Calculated properties

Within r2SCAN with HSE06 band edges, an YGa/3C-SiC(001) Schottky junction (remark: this method failed its lab check) is found to have a Schottky barrier height for electrons of 0.47 eV and a Schottky barrier height for holes of 1.76 eV.